Simulation summary

α-cristobalite SiO2(101) with 4.9 single silanols per nm², band of the Hf-O stretch of OH bonded to Hf (the highest in wavenumber of 3 such; one mode per cell) at the reacting site after the step O-Hf(C5H5)(OH)2* + H2O → O-Hf(OH)3* + CpH (earlier: HfCp(NMe2)3 binds at O-H and loses NMe2 as HNMe2, then H2O replaces the grafted group's NMe2 with OH, releasing HNMe2 (twice)), 1.6 nm² cell; rev-vdW-DF2 (remark: not checked against measurements; the product may have lower forms; less sure, as it couples to atoms that were held); integrated IR absorption intensity per cell, polarised along the surface normal: 13 km/mol
GaN(10-10) with all top-layer Ga capped by one F and all top-layer N by one H, plus 8.1 adsorbed HF per nm², 0.99 nm² cell; r2SCAN+rVV10 (remark: a rebuilt layer, which a real surface needn't reach; from a provisional projection); mean ICOHP in the starting surface of the gallium–nitrogen back bonds that remain intact, surface Ga subsequently bonded to 1 added F: -5.58 eV; average Ga-N back-bond ICOHP after surface modification (unbroken bonds, surface Ga with 1 added F): -5.21 eV
pristine AlN(11-20), neutral Sn atom on Al's site, 1.07 nm² cell; rev-vdW-DF2//r2SCAN+rVV10 (remark: r2SCAN+rVV10 missed its lab check; the reference has a trapped carrier, so it depends on that one's depth); E_seg (layer 5 → top layer), negative if favourable: -3.04 eV; segregation energy from the fifth atomic layer to the second atomic layer (negative if favourable): -0.68 eV; segregation energy from the fifth atomic layer to the third atomic layer, negative if favourable: -0.54 eV; segregation energy from the fifth atomic layer to the fourth atomic layer (negative if favourable): -0.13 eV
bixbyite In2O3 (Ia-3), interstitial F, net spin 1 μB at charge 0 and 0 μB at charge -1; HISS (remark: one vibration describes it poorly; such barriers missed their lab check, and real ones can be far lower); classical electron capture barrier at charge 0 from the configuration coordinate diagram: 0.01 eV
MoSi₂(110) surface step CH₃OH(a) → CH₂OH(a) + H(a) (tetragonal phase, Mo/Si-terminated); harmonic transition-state theory on r2SCAN+rVV10//rev-vdW-DF2 (remark: the same calculation in rev-vdW-DF2 missed its lab check on barriers; the barrier may be too low, as DFT didn't follow the whole path); lg(k_fwd/s⁻¹) at 200 °C: -0.6; lg(k_fwd/s⁻¹) at 300 °C: 1.7; lg(k_fwd/s⁻¹) at 400 °C: 3.3; log10 of the reverse reaction rate per site in s⁻¹ at unit coverages and 300 °C: 6.2; log10 of the reactive sticking coefficient at 300 °C: -6.6
uncharged aqueous species [Pt(NO₃)(OH)(H₂O)₂], square planar, singlet, ligand bound by 1 O; ligand, in any protonation state: nitrate; ωB97M-V/SMD//B3LYP-D4 with no outer waters; intrinsic atomic orbital partial charge on platinum: 0.90 e; sum of IAO partial charges over the atoms of the NO₃ ligand: -0.69 e; average net charge per water ligand from IAO population analysis: 0.19 e; intrinsic atomic orbital (IAO) charge of the hydroxo ligand: -0.59 e; charge of the most positive hydrogen atom in the intrinsic atomic orbital basis: 0.454 e
amorphous In-Ga-Zn oxide (In:Ga:Zn = 3:1:1), O atom (bonded to 1 In, 1 Ga and 2 Zn; 4.00 Å from the defect) at an O vacancy (charge +2; the missing O was bonded to 2 In and 1 Ga; nearest metals Ga at 1.8 Å, In at 2.0 Å, In at 2.5 Å, In at 3.4 Å and Zn at 3.5 Å); DFT-r2SCAN (remark: not checked against measurements; a learned potential made the glass; includes a lasting rearrangement of the glass; without the cell's charged background, about 0.2 eV higher per unit of positive charge; with the core hole its sign may differ); O 1s XPS binding energy shift (initial-state approximation) referenced to the mean of all O sites in the defect-free film: 0.59 eV; initial-state O 1s core-level shift (CLS) from the same atom's binding energy in the pristine structure: 0.39 eV
the reaction Ru(cymene)(chd)* → Ru(cymene)* + chd* on Ru(10-15) precovered with 5.9 NH per nm², 1.69 nm² cell, chd: 1,3-cyclohexadiene, cymene: p-cymene; harmonic transition-state theory on rev-vdW-DF2 (remark: this method missed its lab check on clean surfaces' barriers; the layer rearranges into a higher form than its reference, and a lower one may exist; the search may have missed a lower arrangement of the layer; may be too fast, as any rise to the separated fragments isn't counted); log10 of the reactive uptake coefficient at 300 °C, excluding site blocking by the layer: 0.0
splitting of SiBrCH₃* into CH₃* and SiBr* on the silicon-terminated (021) face of ZrSi₂ (c the shortest axis, b the longest); harmonic transition-state theory on optB88-vdW//rev-vdW-DF2 (remark: the same calculation in rev-vdW-DF2 missed its lab check on barriers); lg(k_fwd/s⁻¹) at 200 °C: -2.3; lg(k_fwd/s⁻¹) at 300 °C: 0.2; lg(k_fwd/s⁻¹) at 400 °C: 2.1; log10 of the reverse reaction rate per site in s⁻¹ at unit coverages and 300 °C: -3.7
fluorinated (110) surface of rutile TiO₂ carrying 5.2 F/nm² in terminal positions and 5.2 F/nm² in bridging positions, etch step *TiF + *O + HF(g) + H2O(g) → *TiF-F + *O-H + H2O(g) (HF splitting its H-F bond over TiF and O, with H2O as the proton's relay), 1.15 nm² cell; rev-vdW-DF2//r2SCAN+rVV10 (remark: not checked against measurements; sensitive to the slab's thickness; the surface is metastable, as it has a lower form); E_ads of both molecules together before reaction (negative if bound): -0.72 eV; energy change of reaction, separated reactants to products after desorption: 0.73 eV
cubic Ga₇AlAs₈ (#216), argon at an interstitial site, an ordered alloy, with the pure elements as reservoirs; DFT-HSE06 (remark: a lower state may be missing; not checked against measurements); formation energy (EF = Eg/2): 4.83 eV; preferred defect charge q with the electron chemical potential at mid-gap: 0.00 e; defect formation energy of the 0 charge state for EF at the valence band edge: 4.83 eV
amorphous InGaO_x (In/Ga = 2/1), hydroxyl's O at an O vacancy holding two H (charge +2); LAK on r2SCAN geometries (remark: such values missed their lab check; a learned potential made the glass; some sites include a lasting rearrangement of the glass); mean absolute nuclear quadrupole coupling constant C_Q of oxygen-17 across 8 sites: 5.59 MHz; minimum absolute nuclear quadrupole coupling constant C_Q of oxygen-17 among 8 sites: 3.69 MHz; highest absolute value of C_Q(¹⁷O) across 8 sites: 6.89 MHz; 1σ width of the distribution of oxygen-17 quadrupolar coupling (C_Q) magnitudes over 8 sites: 0.91 MHz
hydroxylated β-Ga2O3(010), with 5.8 terminal OH and 5.8 bridging OH per nm², reaction O-SnI3* + H2O → O-SnI2(OH)* + HI (co-reactant's ligand exchange; following O-H* + SnI4 → O-SnI3* + HI; the grafted Sn is bonded to one O and two OH of the surface), 1.37 nm² cell; ωB97M-V//r2SCAN+rVV10 (remark: not checked against measurements); precursor-state adsorption energy before reaction (negative = bound): -0.88 eV; energy change on going from the separated reactants to the separated products: 0.68 eV; E(separated products, best site found) − E(separated reactants): 0.43 eV
aqueous conversion of [Ti(C6H6O7)(OH)(H2O)2]⁺ (distorted octahedral, singlet, ligand bound by 1 alcohol O and 2 carboxyl O, protonated at carboxyl O ×2) to [Ti(C6H7O7)(OH)2(H2O)2]⁺ (octahedral, singlet, ligand bound by 1 alcohol OH and 1 carboxyl O, protonated at carboxyl O ×2 and coordinated alcohol O), balanced by liquid water; ligand, in any protonation state: citrate; LC-ωPBE-D3(BJ)/SMD//B3LYP-D4 with no outer waters (remark: not checked against measurements); standard Gibbs free energy change at 25 °C: 19.3 kJ/mol
amorphous indium gallium zinc oxide with an atomic ratio of In:Ga:Zn = 1:1:2, O atom (bonded to 1 In, 1 Ga and 1 Zn; 2.82 Å from the defect) at an O vacancy with one H 4.8 Å away (charge -1; as H on metal; the missing O was bonded to 1 In and 2 Zn; the metals nearest to the vacant site are In at 1.4 Å, Zn at 2.0 Å, Zn at 2.5 Å, Zn at 3.1 Å and Zn at 3.3 Å); HSE06 on r2SCAN geometries (remark: such values missed their lab check; a learned potential made the glass; metals trap two of the electrons, and in HSE06 such forms are almost never as stable as charge +1); nuclear quadrupole coupling constant C_Q of ¹⁷O: -4.95 MHz
amorphous indium gallium zinc oxide with an atomic ratio of In:Ga:Zn = 3:1:2, O atom (bonded to 3 In and 1 Zn; 3.52 Å from the defect) at an O vacancy with one H 2.3 Å away (charge -1; as H on metal; the missing O was bonded to 3 In and 1 Ga; the metals nearest to the vacant site are Ga at 1.8 Å, In at 2.1 Å, In at 2.3 Å, In at 2.7 Å and Zn at 3.0 Å); DFT-r2SCAN (remark: not checked against measurements; a learned potential made the glass; the structure isn't a minimum in HSE06; it may ionize in a larger cell; metals trap two of the electrons, and in HSE06 such forms are almost never as stable as charge +1; without the cell's charged background, about 0.2 eV higher per unit of positive charge; with the core hole its sign may differ); O 1s XPS binding energy shift (initial-state approximation) referenced to the mean of all O sites in the defect-free film: 0.21 eV; initial-state O 1s core-level shift (CLS) from the same atom's binding energy in the pristine structure: -0.01 eV